Calculated properties

Ba2TiO4 [P21/c] was studied in HSE, where its electronic permittivity equals 3.47, its lowest optical vibration at Γ equals 48 cm⁻¹ and its highest vibration at Γ, with the longitudinal shift equals 838 cm⁻¹.